Calculated properties

With LAK ΔSCF on r2SCAN geometries, we obtain for a Zn atom (neighbours O at 1.93, 1.96, 1.97 and 2.09 Å; nearest metal In at 3.00 Å; 2.29 Å from the defect) at interstitial H (charge +1; as a hydroxyl; nearest metals Zn at 2.3 Å, Ga at 2.4 Å, Zn at 2.8 Å, Zn at 2.9 Å and Zn at 3.1 Å) in amorphous InGaZnO4 with a low mass density of 5.53 g cm⁻³ (remark: not checked against measurements; a learned potential made the glass; without the cell's charged background, about 0.2 eV higher per unit of positive charge) a ΔEB(Zn 2p) with respect to the pristine-film Zn average of 0.45 eV.